DFT results

- α-cristobalite SiO2(101) with single silanols (one OH per surface Si) at 4.9 per nm², reaction O-InMe2* + NH3 → O-InMe(NH2)* + CH4 (co-reactant's ligand exchange; following O-H* + InMe3 → O-InMe2* + CH4; the grafted In is bonded to one O and one OH of the surface), 1.63 nm² slab cell: r2SCAN+rVV10 d(In–N) at the TS (bond formed) 2.30 Å, d(H–O) at the TS (bond formed) 1.83 Å, d(H–C) at the TS (bond formed) 1.33 Å, transition-state interatomic distance of the N–H bond broken in the reaction 1.03 Å, transition-state interatomic distance of the O–H bond broken in the reaction 1.34 Å, transition-state interatomic distance of the In–C bond broken in the reaction 2.38 Å
- InGaZnO4 quenched into the amorphous state at 270 K ps⁻¹, In atom (bonded to 4 O at 2.02 to 2.08 Å), defect-free quenched configuration #7: HSE06 on r2SCAN geometries (remark: such values missed their lab check, which had only other elements; a learned potential made the glass) ¹¹⁵In quadrupolar coupling constant C_Q 225 MHz
- gas-phase reaction H2O + SiH(OSiH3)3 → H2 + Si(OH)(OSiH3)3, second reactant: a molecular model of a hydride; surface modeled: silica: ωB97X-D3(BJ) entropy of activation at 298 K and 1 bar (singlet pathway, from separated reactants) -158.2 J/(mol K), ZPE(TS) − ΣZPE(isolated reactants) for the singlet path -1.4 kJ mol⁻¹
- WSi2 in I4/mmm, free-standing 0.68 nm thick (110) film, 3 atomic layers, with 5.6 O atoms/nm² adsorbed in an ordered layer on the top face: PBEsol on rescaled r2SCAN geometries (remark: not checked against measurements) surface binding energy per adsorbed O atom with respect to ½ O2 (negative if favourable, not ZPE-corrected) -3.33 eV
- process e⁻ + SiCl2(AsH3) → SiCl2⁻ + AsH3 (DEA, gas phase): r2SCAN-D4//ωB97X-D3(BJ) (remark: not checked against measurements) thermochemical threshold at 0 K -1.09 eV
- alpha-Al, zinc–vacancy pair (ZnAl–VAl), minimum-energy geometry along the jump path: DFT-r2SCAN (remark: a rival form or path lies close; the same calculation in PBEsol missed its lab check) V_rel -5.7 Å³
- trilayer slab of one MoS2 layer beneath two WS2 layers with atomic planes in the sequence AbA CaC AcA from bottom to top, stacking sequence read from the bottom up, capital letters denote anions, lattice-matched by strain: optB86b-vdW (remark: not checked against measurements) in-plane lattice constant 3.166 Å, interlayer binding energy Eb per interface 25.19 meV/Å^2, potential step ΔV (upper minus lower vacuum) 93.6 mV, 2D polarization Pz (+z upward, normal to the layers) 0.829 pC/m
- two-atom system of uncharged Fe and Tl in free space, lowest potential curve found, separated-atom asymptote set to zero: scalar-relativistic ωB97M-V (remark: not checked against measurements; lacks spin-orbit coupling, which matters here) interatomic potential energy U(r) at r = 1.6 Å 15.16 eV, interatomic potential energy U(r) at r = 1.8 Å 6.104 eV, interatomic potential energy U(r) at r = 2 Å 1.928 eV, interatomic potential energy U(r) at r = 2.2 Å 0.109 eV, interatomic potential energy U(r) at r = 2.4 Å -0.603 eV
- bare Ru(0001), reaction toluidine → C7H8N* + H* (by N-H scission; toluidine = p-toluidine), 1.01 nm² cell, gas at 10 Pa: transition-state theory on r2SCAN+rVV10 (remark: this method missed its lab check on sticking probabilities; with estimated vibrations) log₁₀ of the Arrhenius prefactor for the surface reaction starting from the adsorbed state, in s⁻¹, at 250 °C 13.3, base-10 logarithm of the unimolecular rate constant from the adsorbed state in s⁻¹ at 250 °C 5.8
- clean Ir(111), surface Ir atom (bonded to 12 Ir; 2.2 Å below the surface's top heavy atom; one of 16 alike): r2SCAN on r2SCAN+rVV10 geometries ground-state QTAIM charge of Ir 0.07 e, QTAIM charge of Ir in the presence of the core hole, including the hole's charge -0.11 e
- SiHN(CH3)2* dissociation to N(CH3)2* and SiH* on the silicon-terminated (021) surface of C49-phase TiSi2 (a < c < b setting): rev-vdW-DF2 (remark: not checked against measurements) surface reaction energy ΔE, each adsorbate in its own cell -0.45 eV
- tungsten carbide WC in P-6m2, magnesium diffusion by exchange with a vacancy, on the W sublattice, in a pair with one W vacancy: RPBE on r2SCAN geometries (remark: the same calculation in r2SCAN missed its lab check; may not be converged with the cell's size) diffusion activation energy at constant vacancy concentration 2.71 eV
- amorphous Ta2O5 surface with an OH density of 4.7 nm⁻², reaction C6H6N* + H2O → aniline + OH* at a full inhibitor layer of aniline (bound by aniline + OH* → C6H6N* + H2O; 3.9 per nm²), 10 Pa gas pressure, 1.27 nm² cell: transition-state theory on optB88-vdW//r2SCAN+rVV10 (remark: r2SCAN+rVV10 missed its lab check on layers' densities and losses; one patch of a glass that a learned potential made; the loss may only thin the layer; the slab has a lower form) log10 of net reaction events per site per second at 150 °C, disregarding competing reactions 1.3, log10 of net reaction events per site per second at 250 °C, disregarding competing reactions 3.3, log10 of net reaction events per site per second at 350 °C, disregarding competing reactions 3.0, log10 of net reaction events per site per second at 450 °C, disregarding competing reactions 2.7
- bare monoclinic ZrO2(-111), Br atom (bonded to Zr of the surface) of reacted HBr (split into Br (on Zr) and H (on O)), coverage 0.75 per nm²: PBEsol ΔSCF on r2SCAN+rVV10 geometries (remark: its lab check passed, but had no case like this; other products may be lower) bromine 3d5/2 ionisation energy referred to the adsorbate-free surface's vacuum level after calibration against a single measured line 73.64 eV
- β-Si3N4(0001) termination carrying 6.0 NH2 + 6.0 NH per nm², I atom (bonded to Ti; accepting an H bond from N; one of 4 alike) of intact adsorbed TiI4, adsorbed at an areal density of 0.67/nm²: r2SCAN+rVV10 (remark: a bond of the surface opens) d(I–Ti) 2.69 Å, H···A distance as acceptor A in N–H···A 2.66 Å, height above the topmost non-hydrogen atom of the adsorbate-free surface 3.1 Å
- short-circuited Nb(110)/ZrO2(001)/Nb(110) capacitor with a polar Pca2_1 film, body-centred cubic Nb strained onto a film of 8 cation planes, atomically abrupt contacts, single-domain state, zero of polarisation at cubic fluorite: TASK on r2SCAN+rVV10 geometries (remark: the same calculation in HSE06 missed its lab check) electron barrier height for polarization directed away from the interface 1.19 eV, Φn (P pointing toward the interface) 0.83 eV, Schottky barrier for holes ΦBp (P away from the contact) 3.95 eV, p-type SBH (polarization into the interface) 4.31 eV
- Σ5 (310)[001] symmetric tilt grain boundary in CsCl-type IrAl: PBEsol + Landauer transport (remark: the same calculation in r2SCAN missed its lab check on pure metals' clean boundaries) area-specific resistance 4.90 fΩ m², mean electron reflection probability 62.1 %, area-normalized Landauer conductance 0.1266 ×10¹⁵ S/m²
- transition state of the gas-phase abstraction Cu(acac)2 + OH → Cu(CH3C(O)CHC(CH2)O)(acac) + H2O, triplet path; acac: acetylacetonate: ωB97X-D3(BJ) imag. freq. (abs. value) 1431 cm-1, length of the additional C-O bond between the two reactants 2.48 Å, Mayer bond order of the additional C–O bond between the two reactants 0.14, q_Hirshfeld (first reactant fragment) 0.11 e, excess of spin-up over spin-down electrons on the first reactant's atoms 1.40
- reaction CoH(PF3)4(g) + AlH3(N(CH3)3)(g) → CoAl(s) + N(CH3)3(g) + 4 PF3(g) + 2 H2(g): ωB97M-V with measured sublimation enthalpies and rev-vdW-DF2's formation energy of the solid (remark: this method missed its lab check) reaction enthalpy at 298 K -0.24 eV
- interstitial nitrogen impurity just beneath the (110) face of molybdenum, N adlayer at 10.7 at./nm² (6 at./cell), most weakly held atom buried at its energetically preferred site 2.15–4.3 Å down, rest of the layer still on the surface: rev-vdW-DF2 (remark: a whole plane shifted sideways, so it may depend on the slab's size) height h of N above the top atoms of the bare surface -3.17 Å, minimum N–Mo interatomic distance 1.99 Å, distance from N to its nearest N neighbor in the adlayer 4.69 Å, Bader effective charge of N -1.44 e
- the gas-phase reaction HfCp2Cl2 + cyclo[NHSiH2NHSiH2] → Hf(cyclo[NSiH2NHSiH2])Cp2Cl + HCl, second reactant: a molecular model of a silazane ring of two Si; surface modeled: silicon nitride: PW6B95-D3(BJ)//ωB97X-D3(BJ) (remark: not checked against measurements; a structure keeps a stray imaginary mode) enthalpy of reaction at 298 K 63.9 kJ mol⁻¹
- cleavage of the RuFCl–Cl bond in gas-phase RuFCl2: PBE0-D3(BJ)//ωB97X-D3(BJ) (remark: not checked against measurements) dissociation energy at 0 K 2.46 eV
- Si(100)-(2×1) with two H per dimer, one on each dimer atom, reaction AsH3 → AsH2* + H* (opening one of the surface's Si-Si bonds), lateral cell area: 1.18 nm²: rev-vdW-DF2//r2SCAN+rVV10 (remark: not checked against measurements) reaction energy to the adsorbed products, relative to the separated reactants -0.43 eV
- C in Fd-3m, substitutional palladium atom (PdC), N_defect = 1e20 cm^-3, charge state +2, free-carrier scattering omitted: r2SCAN + T-matrix and Boltzmann transport (remark: this method missed its lab check on dopants that give free carriers) suppression of the phonon thermal conductivity at 300 K 77 %, Δ(1/κ) at 300 K 1.4 m K/kW